Calculated properties

When the Fe-Co-Pd-Ni compound Fe<sub>2</sub>CoPdNi<sub>4</sub> (space group Pmma, orthorhombic) (m/n superlattice, m = 2, n = 2) is calculated with AM05, the density of states within about 0.4 eV of the Fermi energy is 0.817 states/eV per atom, the spin polarization near E<sub>F</sub> is -55.14 % and the largest atomic spin magnetic moment is 2.843 μ_B.

When the Rh-Pt-Ti compound Rh<sub>2</sub>PtTi<sub>4</sub> (space group R-3m, rhombohedral) is calculated with HSE06 hybrid DFT, the density of states within about 0.4 eV of the Fermi energy is 0.762 states/eV per atom.

When Ca<sub>2</sub>SnPbAsP (space group Pm, monoclinic) (m/n superlattice, m = 2, n = 2) is calculated with GGA-PBEsol, the density of states within about 0.4 eV of the Fermi energy is 0.235 states/eV per atom, the G<sub>Hill</sub> is 25.24 GPa, the Hill-averaged Young's modulus is 63.95 GPa, the ν (Hill average) is 0.267, the polycrystalline longitudinal sound velocity is 3.850 km/s and the polycrystalline shear wave velocity is 2.170 km/s.

We ran r2SCAN meta-GGA on Hf<sub>3</sub>Zr<sub>3</sub>GeBi<sub>2</sub> (space group P3, trigonal) (m/n superlattice, m = 2, n = 2) and found that its density of states within about 0.4 eV of the Fermi energy is 0.641 states/eV per atom.